Simulation summary

In4AsSb3 (I-42m), neutral In-on-As antisite, 32-atom cell by r2SCAN meta-GGA => avg. 1NN radial relaxation around the defect (+ outward, − inward) 0.139 Å, maximum atomic displacement in the host lattice 0.177 Å
TlI3 (Pnma), (001) surface, 4.8 Å film by WC => IP 5.78 eV
Al4Mo (#87), (110) slab, 9.3 Å film by HSE06 hybrid DFT => density of states N(E) averaged over approximately E_F ± 0.2 eV 0.446 states/eV per atom
Sn2SSe2Te (Imm2), In substituting for Sn (next to 1 S, 3 Se and 2 Te), 1 in 12 by DFT (PBEsol) => density of states N(E) averaged over approximately E_F ± 0.4 eV 0.219 states/eV per atom
SScZr (#129) by MACE-MPA-0 (machine-learned potential) => volume 20.2 A^3/atom
Ga6Mn5 (#71), (001) slab, 5.9 Å film by HSE12 => magnetic moment 1.83 Bohr magnetons per atom
Ta3W13 (#38), neutral interstitial C, 32-atom cell by r2SCAN meta-GGA => maximum atomic displacement in the host lattice 0.340 Å
Ag2Zn4AlGaSe8 (Amm2) by optPBE-vdW => hole effective mass m_h* harmonically averaged over directions 0.227 m_e, enthalpy of mixing ΔH_mix from the I-42m end members AgZn2AlSe4 and AgZn2GaSe4 0.132 meV/atom
GeSn4Te5 (#79), (100) slab, 4.9 Å film by HSE12 (remark: doubtful: the k-mesh, or the interpolation on it, may be too coarse) => IP 4.66 eV
LaO4Sc2 (#141), In replacing Sc, 1 in 8 by HISS => density of states N(E) averaged over approximately E_F ± 0.4 eV 0.018 states/eV per atom
Ni3P4RuY2 (#115) by SOGGA11 => density of states N(E) averaged over approximately E_F ± 0.4 eV 0.459 states/eV per atom
Ba2MgP2 (#36), (100) slab, 8.9 Å film by r2SCAN meta-GGA => calculated electronic band gap 0.95 eV
LiCu2TaSe4 (P-42m) by DFT-LDA (remark: doubtful: it includes the strain energy of another functional's geometry) => formation energy -0.62 eV atom⁻¹
CuNiSn4 (#123), In replacing Sn, 1 in 16 by r2SCAN meta-GGA => density of states N(E) averaged over approximately E_F ± 0.4 eV 0.367 states/eV per atom
Cu5Ni3Pt2 (#187), Au replacing Pt, 25% Au by optB86b-vdW (remark: doubtful) => spin polarisation in the vicinity of the Fermi level -1.42 %, net spin magnetisation per cell 0.121 Bohr magnetons
Bi2NaO6Ru (#14) by HSE06 hybrid DFT (remark: not the ground state) => formation energy -1.18 eV atom⁻¹
InPSr (#129), (110) slab, 9.1 Å film by DFT (PBEsol) (remark: doubtful) => density of states N(E) averaged over approximately E_F ± 0.2 eV 0.233 states/eV per atom
Mo2S3Te (#12) by r²SCAN+rVV10 => a-axis length 26.79 Å, lattice parameter b 3.261 Å, c lattice constant 5.617 Å
wurtzite CdSe (P63mc), C substituting for Se, 1 in 18 by HSE06 hybrid DFT => calculated HOMO-LUMO gap 0.806 eV, net spin magnetisation per cell 2 Bohr magnetons, largest on-site spin moment 0.644 Bohr magnetons
AlAsC2Nb4 (#187) by SevenNet-0 (machine-learned potential) (remark: without LO-TO splitting) => top zone-centre optical mode 531 cm-1
CrCu2S4 (#111), atomically thin sheet, 2 layers by mTASK => IP 5.51 eV
Al3As5B2 (#119), neutral Al-site vacancy (site 1 of 2), 50-atom cell, from the pure elements by DFT (PBEsol) (remark: doubtful) => defect formation enthalpy ΔH_f 1.97 eV
IrO4Sc (#14), (001) slab, 3.5 Å film by r2SCAN meta-GGA => specific surface energy 1.14 J m⁻²
AgNi4Zr (#216), neutral Zr-site vacancy, 24-atom cell by rVV10 => density of states N(E) averaged over approximately E_F ± 0.4 eV 1.098 states/eV per atom, net spin magnetisation per cell 0.000 Bohr magnetons, largest on-site spin moment 0.000 Bohr magnetons
P3Pd (#204), As replacing P, 1 in 24 by HSE06 hybrid DFT => density of states N(E) averaged over approximately E_F ± 0.4 eV 0.338 states/eV per atom
AgCd2GaS4 (#121), (100) slab, 11.5 Å film by HSE12 => calculated electronic band gap 2.52 eV; vs measured: AgCd2GaS4 (orthorhombic): optical gap 2.15 eV (300 K, n-type)
SnGe2Si13 (P-42m), In substituting for Ge (site 1 of 2), 1 in 4 by mBJ (remark: doubtful) => net spin magnetisation per cell 0.333 Bohr magnetons, largest on-site spin moment 0.037 Bohr magnetons
LaP5Y4 (#71), (100) slab, 8.0 Å film by DFT (PBEsol) => work function φ 3.62 eV
Bi2Sb4Se3Te6 (Cm), sheet, 1 layer by rVV10 => formation energy -0.14 eV atom⁻¹
Ni2Se2Tl (#139) by rVV10 => density of states N(E) averaged over approximately E_F ± 0.2 eV 0.947 states/eV per atom
O4TaZr (#14), (001) slab, 10.5 Å film by HSE06 hybrid DFT => calculated electronic band gap 0.98 eV
gamma-GaSe (R3m), Re substituting for Ga (site 2 of 2), 25% Re by DD-RSH-CAM (remark: doubtful: the k-points may have missed a band edge, or a crossing of bands) => calculated HOMO-LUMO gap 0.188 eV